| crystal | case | theory | remark | result |
|---|---|---|---|---|
| SiO2(101) (α-cristobalite, OSiMe3: 2.4 nm⁻², OH: 2.4 nm⁻²) | C atom (in C4F6; bonded to F and 2 C, and to Si of the surface) of reacted hexafluorobutadiene (turned into C5H3F6 (with CH3 from the slab, on Si)), adsorption density 0.61 nm⁻² | r2SCAN ΔSCF on r2SCAN+rVV10 geometries | its lab check passed, but had no case like this; one of several forms of this termination; other products may be lower | core-level C 1s binding energy (from the vacuum level of the adsorbate-free surface, calibrated to one measured line) 292.02 eV |
| O-covered Mo(110) (0.50 ML, threefold sites, 2×1) | C atom (bonded to O and W, and to 3 Mo of the surface) of intact adsorbed W(CO)6, adsorption density 0.89 nm⁻² | RPBE ΔSCF on r2SCAN+rVV10 geometries | its lab check passed, but had no case like this; at best metastable, as a reacted form is lower | core-level C 1s binding energy (from the Fermi level, calibrated to one measured line) 284.47 eV |
| Ru(0001) with a quarter monolayer of atomic oxygen adsorbed at hcp hollows in a (2×2) arrangement | C atom (in C9H9O3Ru; bonded to 3 C and Ru; one of 2 alike) of the adsorbed product of the step Ru(dmbd)(CO)3 → C9H9O3Ru* + H* (Ru(dmbd)(CO)3 dissociates at a C-H bond of one of the diene's methyls; dmbd = 2,3-dimethylbutadiene), adsorption density 0.99 nm⁻² | PBEsol ΔSCF on r2SCAN+rVV10 geometries | its lab check passed, but had no case like this; the product may have lower forms | core-level C 1s binding energy (from the Fermi level, calibrated to one measured line) 284.80 eV |
| hydroxyl-covered (0001) face of alpha-Al2O3 bearing 15.3 bridged OH groups per square nanometre | C atom (bonded to 3 H and O; one of 4 alike) of intact adsorbed Hf(OMe)4, adsorption density 0.73 nm⁻² | PBEsol ΔSCF on r2SCAN+rVV10 geometries | its lab check passed, but had no case like this | core-level C 1s binding energy (from the vacuum level of the adsorbate-free surface, calibrated to one measured line) 289.89 eV |
| bare Ir(111) slab | C atom (in C14H17Ru; bonded to 3 H and C; 3.3 Å above the adsorbate-free surface's top heavy atom) of reacted Ru(EtCp)2 (split into C14H17Ru (on Ir) and H (on Ir)), adsorption density 0.98 nm⁻² | RPBE ΔSCF on r2SCAN+rVV10 geometries | its lab check passed, but had no case like this; other products may be lower | core-level C 1s binding energy (from the Fermi level, calibrated to one measured line) 284.33 eV |
| hydroxylated monoclinic HfO2(-111) surface (2.3 terminal OH/nm², 2.3 bridging OH/nm²) | C atom (bonded to 2 H, C and S) of intact adsorbed HexSH, adsorption density 0.76 nm⁻² | HSE06 ΔSCF on r2SCAN+rVV10 geometries | its lab check passed, but had no case like this | core-level C 1s binding energy (from the vacuum level of the adsorbate-free surface, calibrated to one measured line) 290.59 eV |